Simulation summary

[r2SCAN meta-GGA] RhSi (rhodium monosilicide) (space group #62), Zn solute, chemical potentials bounded by the elemental phases or spontaneous vacancy formation, competing compounds not considered (remark: this method missed its lab check): equilibrium activation energy for diffusion by the Si vacancy mechanism, relative to its most stable site (Rh-rich limit) = 1.99 eV, Q (V_Si mechanism, equilibrium, Si-rich, from the most stable site) = 4.72 eV
[r2SCAN meta-GGA] TiSi (titanium monosilicide) (space group #62), Li solute, chemical potentials bounded by the elemental phases or spontaneous vacancy formation, competing compounds not considered (remark: this method missed its lab check): equilibrium activation energy for diffusion by the Si vacancy mechanism, relative to its most stable site (Ti-rich limit) = 3.71 eV, Q (V_Si mechanism, equilibrium, Si-rich, from the most stable site) = 6.99 eV
[optB86b-vdW on r²SCAN geometries] TiSi2 (titanium disilicide) (space group #63), Cd solute, chemical potentials bounded by the elemental phases or spontaneous vacancy formation, competing compounds not considered (remark: the same calculation in r2SCAN missed its lab check): equilibrium activation energy for diffusion by the Si vacancy mechanism, relative to its most stable site (Ti-rich limit) = 0.65 eV, Q (V_Si mechanism, equilibrium, Si-rich, from the most stable site) = 1.49 eV
[r2SCAN meta-GGA] WSi2 (tungsten silicide) (space group #139), Be solute, chemical potentials bounded by the elemental phases or spontaneous vacancy formation, competing compounds not considered (remark: this method missed its lab check; may not be converged with the cell's size; this route is in doubt): equilibrium activation energy for diffusion by the Si vacancy mechanism, relative to its most stable site (W-rich limit) = 2.70 eV, Q (V_Si mechanism, equilibrium, Si-rich, from the most stable site) = 3.16 eV
[PBEsol on r²SCAN geometries] CoSi2 (cobalt disilicide) (space group #225), Cd solute, chemical potentials bounded by the elemental phases or spontaneous vacancy formation, competing compounds not considered (remark: the same calculation in r2SCAN missed its lab check; this route is in doubt): equilibrium activation energy for diffusion by the Si vacancy mechanism, relative to its most stable site (Co-rich limit) = 2.35 eV, Q (V_Si mechanism, equilibrium, Si-rich, from the most stable site) = 3.69 eV
[optB86b-vdW on r²SCAN geometries] IrSi (space group Pnma), dissolved In, rich limits set by the pure elements or spontaneous vacancies, ignoring other compounds (remark: the same calculation in r2SCAN missed its lab check; this route is in doubt): equilibrium activation energy for diffusion by the Si vacancy mechanism, relative to its most stable site (Ir-rich limit) = 3.22 eV, Q (V_Si mechanism, equilibrium, Si-rich, from the most stable site) = 5.99 eV
[PBEsol on r²SCAN geometries] TaSi2 (tantalum disilicide) (space group #180), La solute, chemical potentials bounded by the elemental phases or spontaneous vacancy formation, competing compounds not considered (remark: the same calculation in r2SCAN missed its lab check): equilibrium activation energy for diffusion by the Si vacancy mechanism, relative to its most stable site (Ta-rich limit) = 1.70 eV, Q (V_Si mechanism, equilibrium, Si-rich, from the most stable site) = 5.20 eV